DFT results

r2SCAN run on amorphous InGaZnO4 of low density (4.75 g/cm³), H that isn't a hydroxyl's at an O vacancy holding two H (charge +1; with a neutral H atom or a hole on O) (remark: not checked against measurements; a learned potential made the glass; such forms are almost never the stable ones; some sites aren't minima in HSE06; some sites ionize in HSE06) finished: mean value of the isotropic ¹H hyperfine parameter over 4 sites = 584 MHz, lowest of 4 site values of the isotropic ¹H hyperfine parameter = 21 MHz, ¹H isotropic hyperfine parameter (upper end of the range over 4 sites) = 1088 MHz, spread (1 s.d.) of the isotropic hyperfine constant a_iso of ¹H among 4 sites = 568 MHz